{"formula": "ordered Hf0.25Ti0.75Zn", "sg": "P4/mmm, No. 123", "xc": "r2SCAN", "elastic constant (C11) [GPa]": 152, "elastic constant (C12) [GPa]": 105, "elastic constant (C13) [GPa]": 106, "elastic constant (C33) [GPa]": 158, "elastic constant (C44) [GPa]": 102, "elastic constant (C66) [GPa]": 106}
{"formula": "ZrAu2Zn", "sg": "Fm-3m, No. 225", "xc": "r2SCAN", "states at the Fermi level [per eV per atom]": 0.38}